Calculated properties

Crystal; Case; Method; Remark; Result
hydroxylated hexagonal La2O3(0001) at a coverage of 10.0 OH per nm²; reaction O-H* + AlMe2Cl → O-AlMeCl* + CH4 (first ligand exchange), lateral cell area of 1.20 nm²; rev-vdW-DF2//r²SCAN+rVV10; not checked against measurements; "adsorption energy before reaction (negative if bound) -2.51 eV; reaction energy (from the separated reactants to the separated products) -3.45 eV; reaction energy (from the separated reactants to the adsorbed products, before desorption) -3.61 eV; desorption energy of the gaseous product 0.16 eV"
β-Si3N4(0001) with OH and NH coverages of 6.0 and 6.0 nm⁻²; etch step (*N)2(*NH)Si(OH) + HCl(g) → (*N)2(*NH)SiCl + H2O(g) (HCl replacing OH), 1.50 nm² slab model; HSE06-D3(BJ)//r²SCAN+rVV10 with a CCSD(T) cluster correction; "not checked against measurements; the surface is metastable, as it has a lower form"; "adsorption energy before reaction (negative if bound) -0.28 eV; reaction energy (from the separated reactants to the separated products) 0.31 eV; reaction energy (from the separated reactants to the adsorbed products, before desorption) -0.10 eV; desorption energy of the gaseous product 0.41 eV"
Si(110) surface with its remaining dangling bonds terminated by H; reaction PCl3(g) → PCl2* + Cl* (dissociative adsorption) at two bonded surface atoms (bare Si and bare Si), lateral cell area of 1.25 nm²; RPBE//r²SCAN+rVV10; not checked against measurements; "adsorption energy before reaction (negative if bound) 0.31 eV; reaction energy (from the separated reactants to the product) -1.84 eV"
α-cristobalite SiO2(101) with 4.9 single silanols per nm²; "reaction O-Hf(OMe)3* + H2S → O-Hf(OMe)2(SH)* + MeOH (co-reactant's ligand exchange; following O-H* + Hf(OMe)4 → O-Hf(OMe)3* + MeOH; the grafted Hf is bonded to one O and one OH of the surface), 1.63 nm² cell"; rev-vdW-DF2//r²SCAN+rVV10; not checked against measurements; "adsorption energy before reaction (negative if bound) -0.39 eV; reaction energy (from the separated reactants to the separated products) 0.31 eV; reaction energy (from the separated reactants to the adsorbed products, before desorption) -0.48 eV; desorption energy of the gaseous product 0.79 eV"
hydroxylated monoclinic HfO2(-111) surface with terminal and bridging OH densities of 2.3 and 2.3 nm⁻², respectively; "reaction O-Hf(NEtMe)3* + O3 → O-Hf(NEtMe)2(NMeCHMe-OOOH)* (oxidant's insertion; following O-H* + Hf(NEtMe)4 → O-Hf(NEtMe)3* + HNEtMe; the grafted Hf is bonded to two O of the surface), lateral cell area of 1.31 nm²"; r²SCAN+rVV10; "not checked against measurements; an electron probably moves on adsorption; its electronic state is in doubt; other bonds change too; the surface has already gained unpaired spins"; adsorption energy before reaction (negative if bound) -1.76 eV
pristine amorphous Al2O3 surface; etch step HF(g) → F (on 1 Al) + H (on 1 O) (HF splitting its H-F bond, starting over Al and O), A = 1.11 nm² per surface cell; r²SCAN+rVV10; "not checked against measurements; one patch of a glass that a learned potential made"; "adsorption energy before reaction (negative if bound) -1.00 eV; reaction energy (from the separated reactants to the product) -2.61 eV"
otherwise H-covered 4H-SiC(0001) with bilayer steps; "reaction C2H4(g) → C2H4* (addition to dangling bonds; one C atom bonds to each site) at an atom of a step's edge and a top atom bonded to it (bare C and bare Si), 2.62 nm² cell"; rev-vdW-DF2//r²SCAN+rVV10; not checked against measurements; "adsorption energy before reaction (negative if bound) -0.57 eV; reaction energy (from the separated reactants to the product) -2.38 eV"
H-terminated Si(001)-(2×1); "reaction AsH3(g) + H* → AsH2* + H2(g) (exchange with a surface group; the two bonds swap partners) at a surface Ge atom next to Si, lateral cell area of 2.36 nm²"; ωB97M-V//r²SCAN+rVV10; not checked against measurements; "adsorption energy before reaction (negative if bound) -0.24 eV; reaction energy (from the separated reactants to the separated products) -0.44 eV; reaction energy (from the separated reactants to the adsorbed products, before desorption) -0.49 eV; desorption energy of the gaseous product 0.04 eV"
Ge(100) (2×1) surface with two H per dimer, one on each dimer atom; reaction Ge-H* + MoO2Cl2 → Ge-Cl* + MoHO2Cl (ligand's swap with surface hydrogen), lateral cell area of 1.28 nm²; rev-vdW-DF2//r²SCAN+rVV10; not checked against measurements; "adsorption energy before reaction (negative if bound) -0.38 eV; reaction energy (from the separated reactants to the separated products) 0.61 eV; reaction energy (from the separated reactants to the adsorbed products, before desorption) 0.21 eV; desorption energy of the gaseous product 0.40 eV"